{"formula": "a-SiO2 with a surface OH coverage of 4.1 per nm²", "case": "reaction O-H* + HBpin → O-B(pin)* + H2 (HBpin = pinacolborane), in-plane cell area 1.45 nm², pressure of the gas 10 Pa", "xc": "transition-state theory on HSE06-D3(BJ)//r2SCAN+rVV10", "remark": "r2SCAN+rVV10 missed its lab check on sticking probabilities; one patch of a glass that a learned potential made; the slab has a lower form", "log10 of the net rate per site in s⁻¹, ignoring competing reactions (150 °C)": -4.9, "log10 of the net rate per site in s⁻¹, ignoring competing reactions (250 °C)": -4.3, "log10 of the net rate per site in s⁻¹, ignoring competing reactions (350 °C)": -3.9, "log10 of the net rate per site in s⁻¹, ignoring competing reactions (450 °C)": -3.6}